DFT results

Within PBE+D3(BJ), Tl2Ga2Se3Te (P3m1, trigonal) is found to have an arithmetic mean of the Voigt and Reuss shear moduli of 16.00 GPa, a Young's modulus (Voigt–Reuss–Hill average) of 40.45 GPa, a C11 of 62.61 GPa, a C12 of 20.33 GPa, a C13 of 16.02 GPa and a C33 of 36.83 GPa.
Ru5Ir (R32, rhombohedral) (-3% uniaxial strain along [11-20]) was studied in MACE-MPA-0 (machine-learned potential), where its atomic volume equals 13.8 Å³/atom.